First-principles data

MoAg (Pmma) | PET-OMAD-S (machine-learned potential) | formation enthalpy: 0.49 eV/atom